- nickel disilicide (111)/zinc oxide (0001)A: r2SCAN+rVV10 (remark: this method failed a lab check: work of separation) work of separation 2.22 J/m²
- molybdenum diselenide (0001)/CuBS2(101), coincidence cell 3: r2SCAN+rVV10 work of separation 0.449 J/m², shortest distance across 2.46 Å, interface dipole -0.312 eV
- lutetium pyrosilicate (110)/cubic lead titanate (100): r2SCAN+rVV10 work of separation 1.45 J/m², shortest distance across 2.02 Å, interface dipole 0.374 eV
- P-3m1 Ag2F(10-10) on P42/mnm ZnF2(110), fit 2: r2SCAN+rVV10 (remark: this method failed a lab check: work of separation) work of separation 0.819 J/m²
- calcium metaantimonate (11-20)/SrGeTeO6(0001): r2SCAN+rVV10 work of separation 0.494 J/m², shortest distance across 2.58 Å, interface dipole 0.424 eV
- dicalcium silicide (001)/dicalcium germanide (001): r2SCAN+rVV10 work of separation 1.67 J/m², shortest distance across 2.97 Å, interface dipole -0.0433 eV
- indium tantalate (110)/copper aluminum disulfide (110): r2SCAN+rVV10 work of separation 1.41 J/m², shortest distance across 1.79 Å, interface dipole -1.63 eV
- potassium fluoride (100)/PZT 50/50 (110) [perovskite (100)]: r2SCAN+rVV10 work of separation 0.721 J/m², shortest distance across 2.07 Å, interface dipole -2.71 eV
- Pnma Ni2Si(001) on Fm-3m CoSi2(111): r2SCAN+rVV10 work of separation 3.19 J/m², shortest distance across 2.17 Å, contact potential -0.626 eV
- copper zinc germanium sulfide (001)/bismuth telluride (0001): r2SCAN+rVV10 work of separation 0.425 J/m², shortest distance across 2.59 Å, interface dipole 0.369 eV
- KYS2(0001)/RbLuS2(0001), coincidence cell 3: r2SCAN+rVV10 work of separation 1.38 J/m², shortest distance across 3.20 Å, interface dipole 0.260 eV
- vanadium(110)/baddeleyite-structured zirconia(001) interface: r2SCAN+rVV10 (remark: this method failed a lab check: a work of adhesion's change between two substrates) work of separation 2.91 J/m², work of adhesion (at most twice the metal's surface energy) 2.91 J/m², contact angle 90.3 degrees
- sodium fluoride (100)/barium fluoride (111): r2SCAN+rVV10 work of separation 0.309 J/m², shortest distance across 2.37 Å, interface dipole -0.596 eV
- AuZn(100)/strontium oxide (100): r2SCAN+rVV10 (remark: this method failed a lab check: work of separation) work of separation 1.23 J/m²
- yttrium(0001)/yttrium fluoride (111) interface: r2SCAN+rVV10 (remark: this method failed a lab check: a work of adhesion's change between two substrates) work of separation 1.25 J/m², work of adhesion (at most twice the metal's surface energy) 1.25 J/m², contact angle 88.2 degrees
- C2221 Y3TaO7(100) on P21/m HfSe3(001): r2SCAN+rVV10 work of separation 0.355 J/m², shortest distance across 3.03 Å, interface dipole -0.00292 eV
- aluminum arsenide (110)/indium monosulfide (010): r2SCAN+rVV10 work of separation 1.26 J/m², shortest distance across 2.23 Å, interface dipole -1.12 eV
- P63mc CdSe(0001)A on P-3m1 BaMg2P2(0001): r2SCAN+rVV10 work of separation 1.12 J/m², shortest distance across 2.65 Å, interface dipole 0.901 eV
- P6/mmm YSi2(10-10) on P-4m2 InGaP2(001) [zincblende (100)]: r2SCAN+rVV10 (remark: this method failed a lab check: work of separation) work of separation 1.68 J/m²
- KYS2(0001)/RbErS2(0001), coincidence cell 2: r2SCAN+rVV10 work of separation 1.34 J/m², shortest distance across 3.22 Å, interface dipole 0.291 eV
- vanadium diboride (10-11)/gold(110): r2SCAN+rVV10 work of separation 2.62 J/m², shortest distance across 2.20 Å, contact potential -0.288 eV
- silicon(100)/tricalcium tungstate (010), coincidence cell 3: r2SCAN+rVV10 work of separation 1.60 J/m², shortest distance across 1.65 Å, interface dipole 1.99 eV
- Fm-3m Au(111) on Fm-3m Pt(111): r2SCAN+rVV10 work of separation 2.95 J/m², shortest distance across 2.66 Å, contact potential -0.562 eV
- cesium chloride (110)/magnesium heptaboride (010): r2SCAN+rVV10 work of separation 0.638 J/m², shortest distance across 2.37 Å, interface dipole -1.00 eV
- titanium aluminide (101)/polar orthorhombic hafnia-structured zirconia(110) interface: r2SCAN+rVV10 (remark: this method failed a lab check: a work of adhesion's change between two substrates) work of separation 1.96 J/m², work of adhesion (at most twice the metal's surface energy) 1.96 J/m², contact angle 92.3 degrees
- SrSn2As2(0001)/barium hexafluorogermanate (11-20): r2SCAN+rVV10 (remark: this method failed a lab check: work of separation) work of separation 0.203 J/m²
- Imm2 Cu2GeTe3(010) on F-43m AlSb(100), fit 2: r2SCAN+rVV10 (remark: this method failed a lab check: work of separation) work of separation 0.601 J/m²
- nickel(110)/gallium fluoride (10-14): r2SCAN+rVV10 (remark: this method failed a lab check: work of separation) work of separation 1.03 J/m²
- P-421m AgYTe2(101) on P-3m1 CaZn2As2(0001): r2SCAN+rVV10 work of separation 0.525 J/m², shortest distance across 2.64 Å, interface dipole 0.433 eV
- Fm-3m BaSe(100) on P63mc CdS(10-10): r2SCAN+rVV10 work of separation 0.528 J/m², shortest distance across 2.65 Å, interface dipole -1.44 eV
- Fm-3m KCl(100) on I-42d AgAlSe2(101): r2SCAN+rVV10 work of separation 0.341 J/m², shortest distance across 2.26 Å, interface dipole -1.43 eV
- bcc tungsten(100)/titanium diboride (10-12), coincidence cell 4: r2SCAN+rVV10 work of separation 6.24 J/m², shortest distance across 2.33 Å, contact potential 0.987 eV